First-principles data

We ran optB88-vdW//rev-vdW-DF2 on MoCl5(ads) → MoCl4(ads) + Cl(ads) on Mo(110) at a CH3 precoverage of 3.6 nm⁻² (supercell area of 1.12 nm²) (remark: the same calculation in rev-vdW-DF2 missed its lab check on clean surfaces' barriers; the saddle has no imaginary mode on a rigid slab; the layer rearranges into a higher form than its reference, and a lower one may exist) and found that its energy of the transition state relative to the gas-phase reactant is -6.01 eV. When the SiH3CH3* fragmentation step giving CH3* + SiH3* on an Ru(0001) slab is calculated with optB88-vdW//rev-vdW-DF2 (remark: the same calculation in rev-vdW-DF2 missed its lab check; it probably has a faster way to split; only an estimate, as no saddle converged; a reactant or product has no intact minimum), the energy of the transition state relative to the gas-phase reactant is -1.76 eV.